{"compound": "Ta2IrAl3", "space_group": "P6_3/mmc", "system": "under 4 GPa pressure", "method": "GGA-PBEsol", "mean atomic volume [Å³ per atom]": 15}
{"compound": "In2AgAu3Sn3", "space_group": "P3m1", "method": "r2SCAN+rVV10", "mean atomic volume [Å³ per atom]": 23}
{"compound": "Ba2HfSe4", "space_group": "I4/mmm", "method": "OFR2", "calculated E_gap [eV]": 0.7}
{"compound": "VNbO4", "space_group": "P-4m2", "method": "GGA-PBEsol", "mean atomic volume [Å³ per atom]": 10}
{"compound": "Co3PdPtNi3", "space_group": "Fmmm", "method": "MVS", "total magnetic moment per atom [μB per atom]": 1.2}
{"compound": "PdCu8", "space_group": "I4/mmm", "method": "GGA-PBEsol", "remark": "doubtful: the k-mesh, or the interpolation on it, may be too coarse", "density of states N(E) averaged over approximately EF ± 0.2 eV [states/eV per atom]": 0.298}
{"compound": "MgCdS2", "space_group": "P-4m2", "method": "PBEsol+D3(BJ)", "bulk modulus [GPa]": 62}
{"compound": "NiO", "space_group": "R-3m", "system": "+1.5% uniaxial strain along [1-100], other dimensions held", "method": "HSE", "total magnetic moment per atom [μB per atom]": 0.0}
{"compound": "Ga5Al2P3Sb4", "space_group": "R3m", "method": "LDA", "ΔHf [eV per atom]": -0.2}
{"compound": "Co3CuInSb", "space_group": "P3m1", "method": "AM05", "mean atomic volume [Å³ per atom]": 13}
{"compound": "CuAl8", "space_group": "I4/mmm", "system": "biaxial ε∥ = +2%, (001) plane", "method": "WC", "density of states N(E) averaged over approximately EF ± 0.2 eV [states/eV per atom]": 0.342}
{"compound": "Zn6CTeCl6", "space_group": "P4/mmm", "method": "LDA", "mean atomic volume [Å³ per atom]": 18}
{"compound": "Dy2CuGa", "space_group": "P4/mmm", "system": "-0.75% uniaxial strain along [001]", "method": "GGA-PBEsol", "remark": "not the ground state", "total magnetic moment per atom [μB per atom]": 2.4}
{"compound": "HfZr3Mo2Si4", "space_group": "Immm", "method": "r²SCAN", "D_calc [g cm⁻³]": 7.396, "mean nearest-neighbour (NN) spacing [Å]": 2.558, "lattice parameter along the a axis [Å]": 7.566, "cell parameter along the b axis [Å]": 9.469, "lattice parameter c [Å]": 9.481}
{"compound": "C10H18", "space_group": "P2_1/c", "system": "under 0.5 GPa pressure", "method": "TM", "remark": "doubtful", "hole conductivity effective mass (directional harmonic mean) [m_0]": 2.705}
{"compound": "WTi2SiC4", "space_group": "P3m1", "method": "SCAN", "density of states N(E) averaged over approximately EF ± 0.2 eV [states/eV per atom]": 0.304}